compound	symmetry	functional	volume [Å³ per atom]
monoclinic RuBi<sub>2</sub>O<sub>5</sub>	C2/c	r2SCAN+rVV10	12.7
CoPd2Au6Cd9	C2/m	r2SCAN meta-GGA	18.1